First-principles data

Compound	Space group	System	Functional	Result
Mg2Al2Te2S3	No. 164	Li dopant on a Mg site	the study of a defect (r²SCAN+rVV10, against HSE06's band edges, with one trapped carrier's self-interaction removed)	defect's formation energy in mid-gap, under the growth that favours it 0.87 eV
monoclinic TiO	C2/m	-	r²SCAN+U	bulk modulus 179 GPa
Co16Al15B	No. 12	-	r2SCAN	largest atomic moment 0.62 μB; magnetisation 0.00 T; size of the spin polarisation at Fermi level 0.00 %
Ba3Pb2O3	Cmcm	-	r²SCAN+rVV10	volume 23.4 Å³ per atom